the aqueous conversion of [Ge(C7H4O3)(OH)4]²⁻ (octahedral, singlet, ligand bound by 1 carboxyl O and 1 phenolic O) to [Ge(C7H4O3)(OH)4]²⁻ (trigonal bipyramidal, singlet, ligand bound by 1 phenolic O) (ligand, in any protonation state: salicylate) was studied in ωB97M-V/SMD//B3LYP-D4 with 12 explicit outer waters and a learned potential's vibrations (remark: not checked against measurements; unsure by about 10 kJ/mol), where its standard Gibbs energy change at 25 °C equals 27.0 kJ/mol. A surface Hf atom (bonded to 4 O and 2 F, and to F of the adsorbate; 1.0 Å below the adsorbate-free surface's top heavy atom) beside intact adsorbed MoF6 on fluorinated monoclinic HfO₂(001) with 7.6 × 10¹⁴ bridging F atoms/cm² (coverage 0.95 per nm²) was studied in r²SCAN ΔSCF on r²SCAN+rVV10 geometries (remark: its lab check passed, but had no case like this; one of several forms of this termination; the surface is metastable, as it has a lower form; partly dissociated, with a bond stretched by over 18%; at best metastable, as a reacted form is lower; less sure for a transition metal in a compound), where its core-level Hf 4f7/2 binding-energy shift (relative to the substrate's own line) equals 0.92 eV, its initial-state part of the Hf 4f7/2 shift (relative to the substrate's own line) equals 0.66 eV and its final-state (screening) part of the Hf 4f7/2 shift (relative to the substrate's own line) equals 0.26 eV. Within PBEsol with a finer k-mesh on r²SCAN+rVV10 geometries, a short-circuited TiN(111)/Hf₀.₅Zr₀.₅O₂(001)/TiN(111) capacitor with a polar Pca2_1 film and Ti-terminated electrodes (8 cation planes thick, ordered alloy, rock-salt TiN strained to fit the film, abrupt single-domain model, polarization counted from cubic fluorite, with Hf in place of all the outermost cations at its top interface, at the bottom electrode) (remark: the same calculation in r2SCAN+rVV10 missed its lab check; includes any change in the interface's bonding) is found to have a change in the electron barrier on polarization switching (pointing away from the electrode minus toward it) of 0.42 eV. bulk diffusion of Ta in fcc Ir was studied in PBEsol (remark: the same calculation in r2SCAN missed its lab check), where its activation energy including any defect formation equals 4.73 eV. Within harmonic transition-state theory on optB88-vdW//rev-vdW-DF2, the dissociation of adsorbed HCHO into adsorbed CH₂ and O on Ru(0001) with 1.3 preadsorbed ethylbenzene molecules per nm² (1.59 nm² cell, PhEt: ethylbenzene) (remark: the same calculation in rev-vdW-DF2 missed its lab check on clean surfaces' barriers; any barrier to entering the layer is left out) is found to have a log10 of the reaction probability per collision from the gas (300 °C, if the layer doesn't block it) of -0.1. Within r²SCAN+rVV10 on rev-vdW-DF2 geometries, an ordered monolayer of the amine C4H11N (R-NH2 → RNH2*, R = butyl) on bare β-Mo₂N(001) (3.69 molecules per nm², 2 per cell) (remark: not checked against measurements; r2SCAN+rVV10's magnetism here may be an artefact) is found to have a work function of the uncoated surface of 3.80 eV. Within r2SCAN, ZrO₂:(Ca,Ta) in the polar Pca2₁ phase, on 6.25% and 12.5% of cation sites respectively (stress-free, one quasi-random Zr26Ta4Ca2O64 cell) is found to have a mean static permittivity (at fixed strain) of 28.6, a static permittivity along the long axis a (at fixed strain) of 22.6, a static permittivity along b (at fixed strain) of 33.1 and a static permittivity along the polar axis c (at fixed strain) of 30.0. Within r²SCAN+rVV10, a slab model of the monoclinic ZrO₂ (001) surface (P21/c, free-standing, 6 cation layers) (2×1 cell, bare, doped with 2 N for O and 1 O vacancy per 54 Å² cell, dopants in the second cation layer) (remark: this method missed its lab check; includes a move of the O vacancy to the surface; the doped film is only metastable with the dopants in the middle) is found to have a segregation energy from the film's middle (negative if favorable) of -0.306 eV per N. Bi solute in HfB₂ (hafnium diboride) in P6/mmm, #191 (rich limits set by the pure elements or spontaneous vacancies, ignoring other compounds) was studied in RPBE on r²SCAN geometries (remark: the same calculation in r2SCAN missed its lab check; may not be converged with the cell's size; this route is in doubt), where its equilibrium activation energy of diffusion by Hf vacancies, from its most stable site (Hf-rich) equals 9.56 eV and its equilibrium activation energy of diffusion by Hf vacancies, from its most stable site (B-rich) equals 6.63 eV. Within RPBE, interfacial diffusion of H at the Mo(110)/TiN(111) coincidence interface with N-terminated TiN (matched at 14:13 surface cells, rotated by 0.8°, TiN strained by 0.2% and -2.7%) (remark: the same calculation in r2SCAN missed its lab check; an idealized interface) is found to have a migration barrier of the interstitial H (along [-111]) of 0.66 eV and a migration barrier of the interstitial H (along [1-12]) of 0.66 eV. Within DD-RSH-CAM, Al-site Ce in Y₃Al₅O₁₂ garnet (on the 16a site with 6 O neighbours at a mean 1.92 Å) (remark: less sure for a partly filled d or f shell; the host's gap may be too wide; not checked against measurements) is found to have a transition level above valence band (+1/0) of 5.00 eV and a transition level below conduction band (+1/0) of 3.08 eV. A Zn atom (bonded to 4 O at 1.91 to 2.01 Å) (the lower in coupling of 2 such) in amorphous In-Ga-Zn oxide (In:Ga:Zn = 5:1:6) (defect-free, quenched sample 7) was studied in r2SCAN (remark: such values missed their lab check; a learned potential made the glass), where its quadrupole coupling C_Q of ⁶⁷Zn equals 18.6 MHz and its field-gradient asymmetry η equals 0.87. An O atom (bonded to 4 Zn at 1.99 to 2.05 Å) in amorphous In-Zn oxide (In:Zn = 1:5) (defect-free, quenched sample 4) was studied in HSE06 on r²SCAN geometries (remark: such values missed their lab check; a learned potential made the glass; the sign means little, as η is near 1), where its quadrupole coupling C_Q of ¹⁷O equals -1.46 MHz. Within r²SCAN-D4/SMD//B3LYP-D4, the aqueous cleavage of the Ti-O bond of TiF3-OSi(OH)3 (a cluster model of a silicate of Ti) by HCl (3 further explicit waters, etchant at 1 mol/L, its parts already together, a path on which the metal first binds the new group) (remark: this method missed its lab check; includes the metal's uptake of water; the metal may hold too few waters; forms with a further bridge, which can be much lower, were left out) is found to have a Gibbs energy of the reactant complex relative to the separated reactants (25 °C) of -36.1 kJ/mol, a Gibbs energy of the first transition state relative to the separated reactants (Ti-Cl forms, 25 °C) of -2.4 kJ/mol, a Gibbs energy of the first intermediate relative to the separated reactants (with the bond whole and a new group other than water on the metal, 25 °C) of -31.3 kJ/mol, a Gibbs energy of the second transition state relative to the separated reactants (H transfer, 25 °C) of -26.9 kJ/mol, a Gibbs energy of the second intermediate relative to the separated reactants (with the bond whole and a new group other than water on the metal, 25 °C) of -30.2 kJ/mol and a Gibbs energy of the product complex relative to the separated reactants (25 °C) of -27.6 kJ/mol. the aqueous-phase scission of the Si-C linkage by NH₂O⁻ in the Si(OH)F₂-CH₃ cluster representing an organosilicate low-κ dielectric (3 further explicit waters, etchant at 1 mol/L, associative path) was studied in ωB97M-V/SMD//B3LYP-D4 (remark: this method missed its lab check), where its electronic energy of the reactant complex relative to the separated reactants equals -91.4 kJ/mol, its electronic energy of the first transition state relative to the separated reactants (2 Si-O bonds form and H transfer) equals 0.6 kJ/mol, its electronic energy of the intermediate relative to the separated reactants (adduct) equals -56.2 kJ/mol, its electronic energy of the second transition state relative to the separated reactants (Si-C breaks and H transfer) equals 21.9 kJ/mol and its electronic energy of the product complex relative to the separated reactants equals -189.9 kJ/mol. Within r²SCAN ΔSCF on r²SCAN+rVV10 geometries, an F atom (bonded to 3 La of the surface; F-surface La 2.38 to 2.55 Å) of reacted NF3 (split into NO (with O from the slab, on La and O) and 3 × F (on La)) on bare h-La₂O₃(0001) (coverage 0.83 per nm²) (remark: its lab check passed, but had no case like this; other products may be lower; a little less sure, as it converged slowly) is found to have a core-level F 1s binding energy (from the vacuum level of the adsorbate-free surface, calibrated to one measured line) of 689.14 eV. Within a mean-field microkinetic model on RPBE//rev-vdW-DF2 (worse than guessing on published processes), thermal ALD of MoSi2 on Si-terminated tetragonal MoSi2(112) from MoCl5, then SiH3CH3 (doses: 10 Pa for 2 s then 100 Pa for 10 s, with 5 s purges) (remark: this model missed its lab check; some by-products' volatility is assumed; saturation is unsure, as dense layers rebuild the surface; etching; that may be false, as this functional puts deposition too far uphill) is found to have a net Mo growth per cycle (200 °C) of -4.5 atoms/nm² and a net Si growth per cycle (200 °C) of -8.9 atoms/nm². Within rev-vdW-DF2, the band of the bend of OH bonded to Hf and Si (the lower in wavenumber of 2 such; one mode per cell) at the reacting site before the step Hf-O-H* + InMe3 → Hf-O-InMe2* + CH4 (earlier: HfCl4 binds at O-H and loses Cl as HCl, then H2O replaces the grafted group's Cl with OH, releasing HCl (three times)) on α-cristobalite SiO2(101) with 4.9 single silanols per nm² (1.6 nm² cell) (remark: such values missed their lab check in r2SCAN+rVV10; less sure, as it couples to atoms that were held) is found to have a harmonic wavenumber of 499 cm-1. the gas-phase dissociative electron attachment e⁻ + IrCp(vtms)(CO) → IrCp(CO)⁻ + SiMe3(vinyl) (vtms: vinyltrimethylsilane) was studied in PBE0-D3(BJ)//ωB97X-D3(BJ) (remark: not checked against measurements), where its thermochemical threshold energy at 0 K equals 1.24 eV. Within r2SCAN, a Si dangling bond (backed by two N and one O) with the Si replaced by Sb, near the Si₄O₅N₂/Si(001) interface (4.1 Å into the amorphous Si4O5N2 from interface 1) (remark: one site in one model; shallow levels aren't counted) is found to have a stable charge across the gap of Si of 0.00 e. Within HSE06 on r²SCAN geometries, an In atom (bonded to 5 O; 3.91 Å from the defect) at interstitial H (charge +1; as a hydroxyl; nearest metals Ga at 2.3 Å, Ga at 2.4 Å, Ga at 2.7 Å, Ga at 2.8 Å and In at 2.9 Å) in amorphous In-Ga oxide (In:Ga = 1:1) (remark: such values missed their lab check, which had only other elements; a learned potential made the glass) is found to have a quadrupole coupling C_Q of ¹¹⁵In of 140 MHz. Within r²SCAN ΔSCF on HSE06 geometries, a Hf atom (bonded to 6 O at 1.94 to 2.56 Å; 2.5 Å from the defect's centre; 1.3 Å into the orthorhombic Hf0.5Zr0.5O2 from the interface) at an O vacancy (charge 0; 3.0 Å into the orthorhombic Hf0.5Zr0.5O2 from the interface) in a stack of interface model of orthorhombic Hf₀.₅Zr₀.₅O₂(100) on a-SiO₂ (remark: atoms' shifts narrowly missed their lab check; one small model of the interface; the alloy is an ordered stand-in; the frozen core made Hf's shifts 21% too large in test molecules) is found to have a core-level Hf 4f binding-energy shift (relative to the mean line inside the orthorhombic Hf0.5Zr0.5O2 without the defect) of -0.76 eV. Si-site vanadium complexed with a C self-interstitial in 4H-carborundum (in its lowest form at each charge) was studied in HSE06 (remark: a charge isn't stable at this strain; not checked against measurements), where its transition level above the valence band top at -2% biaxial strain in the (001) plane (0/-1) equals 1.318 eV. the reactant complex of the gas-phase ligand exchange Ir(EtCp)(CO)2 + Al(CH3)3 → Ir(CH3)(CO)2 + Al(EtCp)(CH3)2 (singlet) was studied in PBE0-D3(BJ)//ωB97X-D3(BJ) (remark: not checked against measurements), where its enthalpy at 298 K relative to the separated reactants equals -67.0 kJ/mol. An O atom (neighbours Ga at 1.87 Å (which has 6 O), In at 2.08 Å (6 O), In at 2.12 Å (5 O); 3.84 Å from the defect) at an O vacancy (charge +2; the missing O was bonded to 2 In and 2 Zn; nearest metals In at 1.8 Å, Zn at 2.0 Å, Zn at 2.3 Å, In at 3.0 Å and Ga at 3.3 Å) in amorphous In-Ga-Zn-O (In:Ga:Zn = 2:3:1) was studied in LAK on r²SCAN geometries (remark: such values missed their lab check; a learned potential made the glass), where its quadrupole coupling C_Q of ¹⁷O equals 4.21 MHz and its field-gradient asymmetry η equals 0.81. Ga-site Al complexed with Ga-site Mg in beta-gallia (charge 0, spin 1/2, on the Ga site with 6 O at a mean 2.00 Å and the Ga site with 6 O at a mean 2.00 Å, about C1 symmetry, nucleus: Ga with 4 O at 1.81 to 1.93 Å, 1.93 Å from the atom with the most spin) was studied in PBEsol on HSE06 geometries, where its quadrupole coupling eQVzz/h of ⁶⁹Ga equals 26.2 MHz and its net spin on the atom (in its Voronoi cell) equals -0.003 electrons. the reactant complex of the gas-phase silylation CuI + Si2Cl6 → Cu(SiCl3) + SiCl3I (singlet) was studied in ωB97X-D3(BJ), where its entropy at 298 K and 1 bar relative to the separated reactants equals -134.6 J/(mol K), its Cu-Cl distance (additional bond between the two reactants) equals 2.26 Å, its Cu-Cl Mayer bond order (additional bond between the two reactants) equals 0.45 and its total Hirshfeld charge on the first reactant's atoms equals -0.23 e. Within rev-vdW-DF2, the band of the N-H stretch of hydrogen-bonded NH2 bonded to Si (the higher in wavenumber of 2 such; one mode per cell) at the reacting site after the step N-HfCl(NH2)2* + NH3 → N-Hf(NH2)3* + HCl (earlier: HfCl4 binds at N-H and loses Cl as HCl, then NH3 replaces the grafted group's Cl with NH2, releasing HCl (twice)) on β-phase Si₃N₄ (0001) surface with areal densities of 6.0 NH₂/nm² and 6.0 NH/nm² (1.5 nm² cell) (remark: not checked against measurements; the product may have lower forms) is found to have an infrared intensity (per cell, field normal to the surface) of 25 km/mol. Within transition-state theory on HSE06-D3(BJ)//r²SCAN+rVV10 with a ωB97M-V cluster correction, the etch step (*Ge)Ge(OH)3 + HF(g) → *GeH + GeF(OH)3(g) (HF breaking the last Ge-Ge back bond; once the site has reacted with 2 H2O) on Ge(100)-2×1 with the dangling bond of every dimer atom saturated by one H (1.28 nm² cell) (remark: r2SCAN+rVV10 missed its lab check on barriers) is found to have a log10 of the rate of crossing the barrier in s⁻¹ (from the gas at 1 Torr, per free site, 25 °C) of -23.5, a log10 of the rate of crossing the barrier in s⁻¹ (from the gas at 1 Torr, per free site, 250 °C) of -12.3, a log10 of the rate of crossing the barrier in s⁻¹ (from the gas at 1 Torr, per free site, 600 °C) of -6.3, a log10 of the rate constant of crossing the barrier in s⁻¹ (from the adsorbed state, 25 °C) of -20.8, a log10 of the rate constant of crossing the barrier in s⁻¹ (from the adsorbed state, 250 °C) of -6.4 and a log10 of the rate constant of crossing the barrier in s⁻¹ (from the adsorbed state, 600 °C) of 1.4. Within HSE06 + transition-state theory with a kT/h prefactor, an O vacancy near the interface of SiO2 on Si(001) (1.3 Å into the amorphous SiO2 from interface 1, total charge 0, reaction: Si-Si + HF → Si-F + H-Si) (remark: one path at one site in one model; not checked against measurements) is found to have a log10 of the zero-point-corrected forward rate per second (at 125 °C) of -4.7, a log10 of the zero-point-corrected forward rate per second (at 400 °C) of 2.7, a log10 of the zero-point-corrected reverse rate per second (at 125 °C) of -23.3 and a log10 of the zero-point-corrected reverse rate per second (at 400 °C) of -8.3. Within r2SCAN, Sb-site Te in GaSb (gallium(III) antimonide) (in its lowest form at each charge) (remark: not checked against measurements) is found to have an isotropic principal value of the elastic dipole (positive if it expands the crystal) (charge +1, Fermi level at the valence band top) of 2.2 eV. the gas-phase ion-pair channel Sb(tert-butyl)Cl₂ + e⁻ → SbCl₂⁻ + tert-butyl cation + e⁻ was studied in CCSD(T)//ωB97X-D3(BJ) (remark: not checked against measurements; a ground state's spin is unsure), where its thermochemical threshold energy at 0 K equals 7.23 eV.